DFT results

amorphous Si3N4 with 4.3 NH2 and 4.3 NH per nm², tetrakis(dimethylamido)hafnium adsorbed on a full inhibitor layer of butylamine (bound by BuNH2 → C4H11N*; 1.7 per nm²), less one molecule per cell,, 1.16 nm² cell, gas at 10 Pa by transition-state theory on optB88-vdW//r2SCAN+rVV10 (remark: not checked against measurements; one patch of a glass that a learned potential made; the slab has a lower form; with estimated vibrations) → log10 of the equilibrium fractional coverage of the molecular (non-dissociated) precursor state at 250 °C, ignoring its reactions -4.3
hydroxylated m-ZrO2(-111) slab carrying 4.5 bridging OH per nm², H2 adsorbed on a full inhibitor layer of 3-hexyne (bound by hexyne + H* → C6H11*; 3.0 per nm²), 1.33 nm² cell, gas at 10 Pa by transition-state theory on r2SCAN+rVV10 (remark: this method missed its lab check on layers' densities and losses) → log10 of the equilibrium fractional coverage of the molecular (non-dissociated) precursor state at 250 °C, ignoring its reactions -9.6
Ru (0001), bare, HfCl4 adsorbed on a full inhibitor layer of C6H6 (bound by C6H6 → C6H6*; 2.5 per nm²), 1.57 nm² cell, gas at 10 Pa by transition-state theory on r2SCAN+rVV10 (remark: not checked against measurements; with estimated vibrations) → log10 of the equilibrium fractional coverage of the molecular (non-dissociated) precursor state at 250 °C, ignoring its reactions -7.9
bare W(110), Mo(CO)6 adsorbed on a full inhibitor layer of butylphosphonic acid (bound by BuPO3H2 → PC4H10O3* + ½ H2; 5.4 per nm²), 1.48 nm² cell, gas at 10 Pa by transition-state theory on r2SCAN+rVV10 (remark: not checked against measurements; with estimated vibrations) → log10 of the equilibrium fractional coverage of the molecular (non-dissociated) precursor state at 250 °C, ignoring its reactions -8.0
methyl-terminated amorphous SiO2 with residual OH (2.8 Si-CH3 and 1.4 OH per nm²), a model of SiOCH, benzenethiol adsorbed, 1.45 nm² cell, gas at 10 Pa by transition-state theory on ωB97M-V//r2SCAN+rVV10 (remark: not checked against measurements; one patch of a glass that a learned potential made; the slab may have a lower form) → log10 of the equilibrium fractional coverage of the molecular (non-dissociated) precursor state at 250 °C, ignoring its reactions -5.3
bare Co(0001), HfCl4 adsorbed on a full inhibitor layer of ethanol (bound by EtOH → C2H5O* + ½ H2; 5.4 per nm²), less one molecule per cell,, 1.47 nm² cell, gas at 10 Pa by transition-state theory on rev-vdW-DF2//r2SCAN+rVV10 (remark: not checked against measurements; it binds more strongly between the inhibitors; rates may be too high at low temperature; the reference layer relaxed to a lower form; with estimated vibrations) → log10 of the equilibrium fractional coverage of the molecular (non-dissociated) precursor state at 250 °C, ignoring its reactions -10.6
bare Pt(111), HfCl4 adsorbed on a full inhibitor layer of 3-hexyne (bound by hexyne → C6H9* + ½ H2; 3.0 per nm²), less one molecule per cell,, 1.67 nm² cell, gas at 10 Pa by transition-state theory on rev-vdW-DF2//r2SCAN+rVV10 (remark: not checked against measurements; with estimated vibrations) → log10 of the equilibrium fractional coverage of the molecular (non-dissociated) precursor state at 250 °C, ignoring its reactions -3.2
a-HfO2 with 6.7 OH groups per nm² after chemisorption of Ru(DMBD)(CO)3 as Ru(DMBD)(CO)2* with loss of CO, H2 adsorbed, 1.19 nm² cell, gas at 10 Pa by transition-state theory on optB88-vdW//r2SCAN+rVV10 (remark: not checked against measurements; one patch of a glass that a learned potential made; the precursor's own reaction is doubtful) → log10 of the equilibrium fractional coverage of the molecular (non-dissociated) precursor state at 250 °C, ignoring its reactions -7.7